Calculated properties

Formula & Symmetry & Method & Bulk modulus B [GPa] \\
\hline
Cu$_{2}$Ga$_{2}$Te$_{3}$Se & C2, No. 5 & r2SCAN & 58 \\
Ti2MoGe2 & P4/mbm & PBEsol & 172 \\
CuAu-I In$_{0.5}$Al$_{0.5}$As & - & r²SCAN+rVV10 & 69 \\
Y$_{2}$ZrO$_{5}$ & C2/c, No. 15 & r2SCAN & 139 \\
Zr$_{5}$CuIn$_{3}$ & P$\bar{6}$2m, No. 189 & r2SCAN & 105 \\
PrSn$_{2}$ & Cmmm, No. 65 & r2SCAN & 55 \\
CuCrHfSe$_{4}$ & Imma, No. 74 & r2SCAN & 77 \\
LiBa$_{2}$Rh & R3m, No. 160 & r²SCAN+rVV10 & 17 \\